Computed values

| Formula | System | Theory | Remark | Result |
|---|---|---|---|---|
| hydrogen interstitial in low-density a-InGaZnO4 with a density of 5.24 g cm⁻³ | -1 charge state, H–Zn bond lengths 1.68 Å and 1.75 Å, shortest H···O distance 2.50 Å | r²SCAN | a learned potential made the glass; this method's wavenumbers just missed their lab check | highest harmonic wavenumber of H 1406 cm⁻¹; Bader charge of H -0.41 e |
| clean alpha-Al2O3 (0001) | ordered monolayer of the sulfonic acid C8H18O3S (R-SO3H → RSO3* + H*, R = octyl, H* on a surface anion) | r2SCAN+rVV10 on rev-vdW-DF2 geometries | this kind of calculation missed its lab check | optimal packing density among 2.56, 3.41 and 5.11 (lowest energy per molecule) 3.41 molecules/nm² |
| cubic CsAuCl3 | at the r2SCAN equilibrium geometry | HSE06 + Boltzmann transport with a constant relaxation time | the same calculation in r2SCAN missed its lab check on Hall coefficients for a constant mean free path; without dispersion, so weakly bound layers or chains may lie too far apart | ordinary Hall effect (OHE) coefficient at 295 K (weak field, negative for electrons) 5.96 ×10⁻¹⁰ m³/C |
| Mg-substituted wurtzite ZnO (50% cation-site substitution) | (0001) film, in-plane biaxial strain -1%, a single quasi-random Zn24Mg24O48 configuration | PBEsol | not checked against measurements | electromechanical coupling coefficient k_t² 10.7 % |
| gas-phase reaction [Hf(OEt)4]2 → 2 Hf(OEt)4 | - | PBE0-D3(BJ) | not checked against measurements | enthalpy of dissociation at 298 K 151.7 kJ/mol; entropy of reaction, ΔS_rxn (T = 298 K, P = 1 bar) 293 J/(mol K) |
| atomic Cl adsorbed on GaN(0001), with three Cl for every four top Ga atoms | θ = 0.95 nm⁻² | r2SCAN+rVV10 | the slab has an unscreened polarization field; at best metastable, as a reacted form is lower in r2SCAN+rVV10 | surface preparation energy (distortion to the adsorption geometry) 1.13 eV; interaction energy between the deformed adsorbate and the deformed surface -2.15 eV; nonlocal vdW term of the adsorption energy -0.18 eV; zero-point vibrational energy difference upon adsorption 0.04 eV; highest harmonic wavenumber of the adsorbate 321 cm⁻¹ |
| reaction CN* → C* + N* on CoSi(100) | - | non-spin-polarized r2SCAN+rVV10//rev-vdW-DF2 in VASP | the same calculation in rev-vdW-DF2 missed its lab check; these minima needn't be the lowest | ΔE‡_fwd relative to the local minimum adjoining the TS on the reactant side 2.114 eV; reverse barrier from the local minimum just after the transition state 0.573 eV |
| F⁻-assisted hydrolysis of the Si–O bond in Si(OH)2F-OSi(OH)3 (SiO2 cluster model) in aqueous solution | with 3 extra explicit water molecules and 1 M etchant, via an associative route | LC-ωPBE-D3(BJ)/SMD//B3LYP-D4 | this method missed its lab check; the change with temperature is unreliable | log10 of the Eyring rate constant per bond (s⁻¹) at 80 °C and 1 M etchant 3.4 |
| gas-phase dissociation Ge(OEt)2⁻ → Ge(OEt)⁻ + OEt | - | ωB97M-V//ωB97X-D3(BJ) | not checked against measurements; a structure keeps a stray imaginary mode | reaction energy for dissociation at 0 K 3.51 eV |
| zincite (zinc monoxide) | vacancy–N complex (V_{Zn}–N_{O}), charge -2, spin 1/2, about Cs symmetry, nucleus: N with 3 Zn at 1.90 to 1.91 Å, part of the defect and with the most spin | HSE06 | - | principal component of A(¹⁴N) with the smallest absolute value -3.49 MHz; principal component of A(¹⁴N) with the second-largest magnitude -3.67 MHz; largest-magnitude principal value of the ¹⁴N hyperfine tensor 114 MHz; core contribution to A_iso(¹⁴N) -40.4 MHz |
| Nb-doped 2H-MoSe2 (P63/mmc) with 3.12% of Mo sites substituted (5.0×10²⁰ cm⁻³) | layered crystal in bulk form, neutral dopant superlattice, r2SCAN+rVV10 cell parameters of the undoped host, SOC excluded | r2SCAN on r2SCAN+rVV10 geometries | the same calculation in HSE06 missed its lab check | computed doping-induced band gap change between the host-like band edges -0.026 eV |
| the gas-phase dissociation VCl3(NHMe) → VCl2(NHMe) + Cl | - | PBE0-D3(BJ)//ωB97X-D3(BJ) | not checked against measurements | dissociation energy at 0 K 3.41 eV |